DFT results

a-InGaZnO (In:Ga:Zn = 1:4:1), O atom (bonded to 1 In and 2 Ga; to 1 In, 2 Ga and 1 Zn without the defect; 3.91 Å from the defect) at an O vacancy (charge +2; the missing O was bonded to 2 Ga and 1 Zn; nearest metals Ga at 2.0 Å, Ga at 2.3 Å, Ga at 2.6 Å, Zn at 2.7 Å and In at 3.4 Å)
functional: DFT (r2SCAN)
remark: not checked against measurements; a learned potential made the glass; includes a lasting rearrangement of the glass; without the cell's charged background, about 0.2 eV higher per unit of positive charge; with the core hole its sign may differ
initial-state O 1s core-level binding energy shift relative to the O average in the defect-free film: 0.31 eV
initial-state O 1s core-level binding energy shift relative to the same atom in the defect-free structure: 0.30 eV

a-InZnO (In:Zn = 2:1), O atom (bonded to 3 In; 3.09 Å from the defect) at an O vacancy holding one H (charge +1; as H on metal; the missing O was bonded to 4 In; nearest metals In at 2.1 Å, In at 2.2 Å, In at 2.4 Å, In at 2.8 Å and Zn at 3.7 Å)
functional: DFT (r2SCAN)
remark: not checked against measurements; a learned potential made the glass; the structure isn't a minimum in HSE06; without the cell's charged background, about 0.2 eV higher per unit of positive charge; with the core hole its sign may differ
initial-state O 1s core-level binding energy shift relative to the O average in the defect-free film: 0.35 eV
initial-state O 1s core-level binding energy shift relative to the same atom in the defect-free structure: 0.18 eV